At the r2SCAN+rVV10 with HSE06 band edges level, S_Ge in layered monoclinic germanium disulphide (at (0.34, 0.5, 0.7), Wyckoff 4e, for the growth condition that minimizes the defect's E_f) (remark: further charges may be stable) shows an E_form at the VBM (q = +2) of 1.05 eV, an E_form at the VBM (q = +1) of 0.96 eV, an E_form at the VBM (q = 0) of 2.06 eV, an E_form at the VBM (q = -1) of 4.44 eV and an E_form at the VBM (q = -2) of 6.74 eV. At the r2SCAN+rVV10 with HSE06 band edges level, Ga vacancy in GaPoBr (P21/c) (in the growth that favours it most) shows an E_form at the VBM (q = -3) of 6.38 eV. According to r2SCAN with HSE06 band edges, S_Zn in tetragonal Zn3BeS4 (I-42m, no. 121) (4d (0, 0.5, 0.25), growth limit minimizing the defect's ΔH_f) has an E_form at the VBM (q = +3) of 1.79 eV, an E_form at the VBM (q = +2) of 1.48 eV, an E_form at the VBM (q = +1) of 1.60 eV, an E_form at the VBM (q = 0) of 2.49 eV, an E_form at the VBM (q = -1) of 4.65 eV and an E_form at the VBM (q = -2) of 6.95 eV. At the r2SCAN+rVV10 with HSE06 band edges level, Sb on Sn's site in MgHgSn2P4 (I-4) (site 2d at 0 0.5 0.75, in the growth that favours it most) shows an E_form at the VBM (q = +1) of 0.26 eV, an E_form at the VBM (q = 0) of 1.59 eV and an E_form at the VBM (q = -1) of 3.18 eV. At the r2SCAN+rVV10 with HSE06 band edges level, Te vacancy in Mg2Cd2Te3Se (C2) (site 2a at 0 0.26 0, in the growth that favours it most) (remark: further charges may be stable) shows an E_form at the VBM (q = +2) of -0.25 eV and an E_form at the VBM (q = 0) of 1.96 eV. At the r2SCAN+rVV10 with HSE06 band edges level, V_Sr in monoclinic Sr2GaSiP (P21/m, no. 11) (at (0.18, 0.25, 0.4), Wyckoff 2e, for the growth condition that minimizes the defect's E_f) (remark: further charges may be stable) shows an E_form at the VBM (q = +2) of 3.15 eV, an E_form at the VBM (q = +1) of 3.53 eV, an E_form at the VBM (q = 0) of 2.96 eV and an E_form at the VBM (q = -2) of 3.64 eV. At the r2SCAN+rVV10 with HSE06 band edges level, V_Ge in triclinic Rb3GePSe7 (P-1, no. 2) (in the growth regime where the defect forms most readily) (remark: further charges may be stable) shows an E_form at the VBM (q = 0) of 0.94 eV, an E_form at the VBM (q = -1) of 2.44 eV and an E_form at the VBM (q = -2) of 3.90 eV. According to r2SCAN+rVV10 with HSE06 band edges, V_Ag in cubic Ag3NbS4 (P-43m, no. 215) (in the growth regime where the defect forms most readily) has an E_form at the VBM (q = 0) of 1.33 eV and an E_form at the VBM (q = -1) of 1.60 eV. According to r2SCAN with HSE06 band edges, an Er atom occupying a Cu lattice site in Cu6Zn3Sn3Se4S8 (Cm) (site 4b at 0.34 0.24 0.67, in the growth that favours it most) (remark: further charges may be stable) has an E_form at the VBM (q = +2) of 1.34 eV and an E_form at the VBM (q = 0) of 3.01 eV. At the r2SCAN with HSE06 band edges level, Cl_S in tetragonal BiGa2S4 (P4/nnc, no. 126) (in the growth regime where the defect forms most readily) (remark: further charges may be stable) shows an E_form at the VBM (q = +1) of -1.02 eV and an E_form at the VBM (q = -1) of 3.48 eV. According to r2SCAN+rVV10 with HSE06 band edges, V_Br in monoclinic C12H18Br4 (Cc, no. 9) (4a position, fractional coordinates 0.36, 0.02, 0.31, equilibrated with the crystal's decomposition phases) has an E_form at the VBM (q = +1) of 0.54 eV, an E_form at the VBM (q = 0) of 1.44 eV and an E_form at the VBM (q = -1) of 3.94 eV. According to r2SCAN with HSE06 band edges, F_O in rhombohedral magnesium orthotellurate (R3, no. 146) (9b (0.05 0.37 0.28), allowed μ_i giving the lowest defect E_form) has an E_form at the VBM (q = +1) of -2.13 eV, an E_form at the VBM (q = 0) of 1.71 eV and an E_form at the VBM (q = -1) of 5.87 eV.